HSE06 run on Tl2Te5 [I4/m, tetragonal] finished: computed band gap = 0.4 eV
PBEsol run on FeNaO2 [C2/m, monoclinic], Ni_Fe, 1 in 8 (remark: doubtful: the moment doesn't fit the electron count, so bands are partly filled on this k-mesh) finished: net spin moment of the cell = 4.125 μB, largest spin moment on one atom = 3.347 μB
PET-MAD-S 1.6 (machine-learned potential) run on CdHgSeTe [P3m1] finished: shear modulus (Hill average) = 13.36 GPa, Young's modulus (Hill average) = 36.22 GPa, elastic constant C11 = 60.17 GPa, elastic constant C12 = 35.52 GPa, elastic constant C13 = 28.19 GPa, elastic constant C33 = 72.54 GPa
PBE run on InAlO3 [C2/m], (100) surface, 6.4 Å film finished: ionization energy = 6.7 eV
PBEsol run on SnZnO3 [C2/m, monoclinic] finished: mean electronic relative permittivity = 4.338, long-wavelength refractive index (mean over directions) = 2.083
vdW-DF run on AlGaO3 [R3c, rhombohedral] (remark: doubtful: it includes the strain energy of another functional's geometry) finished: energy of formation = -2.5 eV/atom
rVV10 run on ordered W0.5Mo0.5O3 [Pm, monoclinic], atomically thin sheet, 2 layers (remark: doubtful) finished: ionization energy = 8.9 eV
AM05 run on In3P2As [I4/mmm, tetragonal], Pb_In (next to 4 As and 2 P), 16.7% Pb finished: density of states within about 0.4 eV of the Fermi level = 0.494 states/eV per atom
PBE run on diamond cubic Si [Fd-3m], (111) surface, 9.5 Å film, hydrogen-capped finished: ionization energy = 4.8 eV
PBE run on TiGeSi [Fdd2, orthorhombic], (010) face, 10.8 Å film finished: computed band gap = 0.0 eV
PBEsol run on NbTaLa2O8 [P2, monoclinic], V_La^0 (site 2 of 2), 24-atom cell finished: net spin moment of the cell = 3 μB, largest spin moment on one atom = 0.439 μB
PBEsol run on Ni16Ta6Si7 G phase, Ge_Si (site 1 of 2), 1 in 7 finished: substitution energy = 1.2 eV
HSE06 run on MgZn2O3 [Cmc21], N substituting for O (site 2 of 3), 16.7% N finished: computed gap between filled and empty levels = 0.000 eV
PBEsol run on ordered Sn0.5Ge0.5O2 [Cmmm, orthorhombic], (100) face, 9.7 Å film finished: ionization energy = 7.8 eV
PET-OMat-S (machine-learned potential) run on CdMgCa2N2I2 [Cmm2, orthorhombic] finished: volume = 27 Å³/atom
PBEsol run on IrSbTe [Pca2_1, orthorhombic], (100) face, 12.8 Å film finished: ionization energy = 4.8 eV